Simulation summary

[PBEsol] Pca2₁ HfO2 with 6.25% Sc on cation sites, compensated by vacancies on 1.56% of O sites, (111) film with εxx = εyy = +2% in the film plane, one Hf30Sc2O63 SQS supercell, all polar units switched together via the tetragonal phase (remark: the same calculation in r2SCAN+rVV10 missed its lab check; real films switch at far lower fields): intrinsic coercive field from the path's steepest slope (forward) = 10.9 MV/cm, intrinsic coercive field from the path's steepest slope (backward) = 11.5 MV/cm
[r²SCAN+rVV10] (10-10) face of α-quartz SiO2 carrying 7.6 vicinal silanol groups per nm², etch step (*O)2SiF2 + HCl(g) → (*O)SiClF2 + *OH (HCl breaking the Si-O back bond; once the site has reacted with 1 HF), in-plane cell area of 1.31 nm²: zero-point correction to the activation barrier (from the adsorbed state) = 0.04 eV, zero-point correction to the transition-state energy (relative to the separated reactants) = 0.09 eV, zero-point correction to the adsorption energy before reaction = 0.05 eV, zero-point correction to the reaction energy (from the separated reactants to the product) = 0.13 eV